First-principles data

W2CrFe (space group Fm-3m, No. 225) by DFT-LDA -> E_f 0.12 eV per atom
CaIrSn3 (space group I4mm) by rev-vdW-DF2 (remark: doubtful: it includes the strain energy of another functional's geometry) -> E_f -0.23 eV per atom